Q: What does r²SCAN give for hexagonal BGaLaNi3 [P6/mmm]?
A: The average interband contribution to Im(ε) in the 800–2500 nm range is 25.

Task: estimate the r²SCAN result for rhombohedral AgAuInSr [R3m].
Answer: G-modulus 22.0 GPa, Young's modulus of elasticity 57.0 GPa, Poisson coefficient 0.30, ρ 8.17 g/cm³, bulk modulus of elasticity 40.6 GPa and universal elastic anisotropy (AU) 1.0

Task: estimate the r²SCAN+rVV10 result for monoclinic S2Sb2Se [C2/m].
Answer: Sb–S nearest-neighbor distance 2.50 Å and Sb–Se nearest-neighbor distance 2.59 Å

Task: estimate the HSE result for SrLaO2(O2) [Cm].
Answer: computed minimum direct band gap 2.08 eV

Q: What does r²SCAN+rVV10 give for tetragonal La4ScTe5 [I4/mmm]?
A: The EF-referenced center of mass of the occupied Te 5s partial DOS is -12.28 eV, the number of 5p electrons per tellurium atom in filled states is 4.4 and the EF-referenced center of mass of the occupied Te 5p partial DOS is -4.03 eV.

Task: estimate the r²SCAN+rVV10 result for monoclinic Na2Np2PaSe6 [C2/m].
Answer: computed minimum direct band gap 0.77 eV and computed SOC-corrected band gap 0.61 eV

Task: estimate the r²SCAN result for trigonal AlIrLaO6 [P-31c].
Answer: average Bader volume per La atom 19.1 Å3, average Bader volume per Al atom 3.2 Å3, average Bader volume per Ir atom 10.6 Å3 and average Bader volume per O atom 13.8 Å3

Q: What does r²SCAN+rVV10 give for tetragonal CdS4SiTl2 [I-42m]?
A: The energy above the convex hull is 14 meV/atom, the cohesive energy (E_coh) is 3.60 eV per atom, the ρ is 5.84 g/cm³ and the E_form (SOC) is -0.662 eV per atom.

Task: estimate the r²SCAN result for monoclinic AgBi3Li2Se6 [C2/m].
Answer: heat of formation -0.7 eV per atom

Q: What does r²SCAN give for hexagonal BDyNi4 [P6/mmm]?
A: The number of 5d electrons per dysprosium atom in filled states is 2.3, the EF-referenced center of mass of the occupied Dy 5d partial DOS is -3.05 eV, the number of 3d electrons per nickel atom in filled states is 8.8, the EF-referenced center of mass of the occupied Ni 3d partial DOS is -2.17 eV, the number of 2p electrons per boron atom in filled states is 2.7 and the EF-referenced center of mass of the occupied B 2p partial DOS is -4.55 eV.

Task: estimate the HSE result for C6H12O [Pc].
Answer: computed E_gap 7.2 eV

Q: What does r²SCAN give for the 189Os Mössbauer spectrum of Ba2CuOsO6 [I4/mmm]?
A: The osmium isomer shift δIS (rel. to Ir-189 source) is -0.85 mm/s.

Task: estimate the r²SCAN result for monoclinic Al3AmLaO7 [P21].
Answer: magnetic moment per atom 0.6 μ_B/atom

Task: estimate the r²SCAN result for orthorhombic Au5Ca2Ge3 [Ibam].
Answer: density of states at the Fermi level with spin-orbit coupling 0.35 per eV per atom

Q: What does r²SCAN give for tetragonal Al5Rh [I4/mcm]?
A: The electric field gradient Vzz at Rh is 2.36 ×10²¹ V/m² and the EFG asymmetry parameter η at the Rh site is 0.00.

Task: estimate the r²SCAN result for cubic SrZn [Pm-3m].
Answer: optical absorption per unit volume of a small spherical particle in water between 400 and 700 nm 38 μm²/μm³ and optical absorption per unit volume of a small spherical particle in water between 700 and 1350 nm 7.5 μm²/μm³